Q: What does PBEsol (partly with r2SCAN force constants) + T-matrix and Boltzmann transport give for Fe replacing Si in 3C-SiC (space group F4̄3m) (charge state -1, 5 unpaired electrons, free-carrier scattering neglected, defect concentration 1 × 10²⁰ cm⁻³) (remark: the same calculation in r2SCAN missed its lab check on dopants that give free carriers; leaves out scattering by the defect's spin or reorientation)?
A: The average phonon-defect relaxation rate 1/τ at 2 THz, mass mismatch only is 0.081 ns⁻¹, the average phonon-defect relaxation rate 1/τ at 3 THz, mass mismatch only is 0.50 ns⁻¹, the average phonon-defect relaxation rate 1/τ at 4 THz, mass mismatch only is 2.1 ns⁻¹, the average phonon-defect relaxation rate 1/τ at 6 THz, mass mismatch only is 30 ns⁻¹, the average phonon-defect relaxation rate 1/τ at 8 THz, mass mismatch only is 83 ns⁻¹ and the average phonon-defect relaxation rate 1/τ at 12 THz, mass mismatch only is 37 ns⁻¹.

Q: What does r2SCAN + T-matrix and Boltzmann transport give for C replacing Mg in rocksalt MgO (charge state -2, 2 unpaired electrons, off-site C resembling a vacancy-interstitial pair, free-carrier scattering neglected, defect concentration 1 × 10²⁰ cm⁻³) (remark: this method missed its lab check on dopants that give free carriers; leaves out scattering by the defect's spin or reorientation)?
A: The average phonon-defect relaxation rate 1/τ at 2 THz, mass mismatch only is 0.022 ns⁻¹, the average phonon-defect relaxation rate 1/τ at 3 THz, mass mismatch only is 0.11 ns⁻¹, the average phonon-defect relaxation rate 1/τ at 4 THz, mass mismatch only is 0.36 ns⁻¹, the average phonon-defect relaxation rate 1/τ at 6 THz, mass mismatch only is 1.9 ns⁻¹, the average phonon-defect relaxation rate 1/τ at 8 THz, mass mismatch only is 8.3 ns⁻¹ and the average phonon-defect relaxation rate 1/τ at 12 THz, mass mismatch only is 14 ns⁻¹.